First-principles data

PET-OMat-S (machine-learned potential) run on CuIr3 (space group C2/m, no. 12), neutral Cu-on-Ir antisite defect (next to 4 Cu and 8 Ir), 36-site supercell, μ_Ir at the Ir-rich limit finished: defect formation enthalpy ΔHf = -0.12 eV